Computed values

Compound & Symmetry & System & Theory & Remark & Net magnetic moment [μB per atom] \\
\hline
MnPdTe4 & - & (010) film, about 8 Å thick ({11-20} on the underlying hexagonal axes), with Ni for the outermost Mn & HSE06 hybrid DFT & - & 0.29 \\
CoCu$_2$RuTi$_4$ & P4mm & (1 1 0) surface, 4.3-Å-thick slab & r2SCAN meta-GGA & doubtful & 0.11 \\
Co (cobalt) & P6/mmm & (11$\bar{2}$0) surface, 9.7-Å-thick slab & DFT (PBEsol) & - & 1.67 \\
Mn2GeO4 & - & (010) film, about 14 Å thick, with Mg for the outermost Mn & r2SCAN meta-GGA & - & 0.95 \\
Co$_3$Ni & R$\bar{3}$m & (11$\bar{2}$0) surface, 3.7-Å-thick slab & r2SCAN+rVV10 & - & 1.68 \\
CuFe$_2$Rh$_3$ & P$\bar{3}$m1 & (10$\bar{1}$0) surface, 10.8-Å-thick slab & DFT (PBEsol) & doubtful: the cell's symmetry or starting geometry may have kept it from a lower structure & 1.44 \\
double perovskite La$_2$NiO$_6$Pt & - & (0 1 0) surface, 5.7-Å-thick slab & r2SCAN+rVV10 & - & 0.20 \\
Ge$_2$Mn & I4/mcm & (1 0 1) surface, 13.2-Å-thick slab & DFT (PBEsol) & - & 0.51 \\